Computed values

We ran r2SCAN+rVV10 with HSE06 band edges on a cubic LaSe (100)/chalcopyrite MgGeAs2 (101) stack, coincidence cell 3 (remark: this method failed a lab check: a barrier's change between two metals on one substrate) and found that its electron injection barrier is 0.339 eV and its hole injection barrier is 1.17 eV.